Simulation summary

crystal	space group	functional	modulus of rigidity [GPa]	E [GPa]	Poisson's ratio	density ρ [g/cm^3]	modulus of hydrostatic compression [GPa]	universal elastic anisotropy index
Y5AlSe4	I4/m, No. 87	DFT-r2SCAN	45.2	112	0.24	5.28	72.3	1.0
Ba2Sr7	P-31m, No. 162	DFT-r2SCAN	6.1	15.3	0.26	2.77	10.6	4.5
AlCr5Se8	F-43m	DFT-r2SCAN	32.6	85.9	0.31	5.12	77.2	0.18
TiSnO4	I41md, No. 109	DFT-r2SCAN	103	268	0.30	5.66	215	1.7
TaV2MoO6	R3, No. 146	r2SCAN+U	79.9	209	0.31	6.98	183	0.85
MgVRuIr	F-43m, No. 216	DFT-r2SCAN	119	304	0.28	11.1	226	0.02
Pt2FeAl	P4/mmm	DFT-r2SCAN	92.7	242	0.31	13.9	210	0.53
CaScSe2	P4/nmm	DFT-r2SCAN	42.4	105	0.23	4.39	65.5	0.77
YMg10Ag2	Fmmm, No. 69	DFT-r2SCAN	29.0	72.4	0.25	3.17	48.2	0.45
LaY3Al2	Pmc21, No. 26	DFT-r2SCAN	25.4	65.3	0.29	4.58	50.5	1.1
AgCoPdO4	Imma	r2SCAN+U	47.3	130	0.38	7.12	173	0.47
Ba8AuIn2	C2/m, No. 12	DFT-r2SCAN	8.8	22.2	0.26	5.12	15.1	0.80
Sc4PdZn2Ga	R-3m, No. 166	DFT-r2SCAN	47.0	120	0.28	5.51	91.8	0.94
Sr3Ag2In9	Immm	DFT-r2SCAN	27.2	68.3	0.25	6.78	46.1	0.39
alluaudite-type NaMn3(HPO4)2(PO4)	-	r2SCAN+U	41.5	109	0.31	3.45	97.2	0.33
BaIn6Sn2	P4/mmm, No. 123	DFT-r2SCAN	5.1	14.7	0.43	6.64	37.3	1.8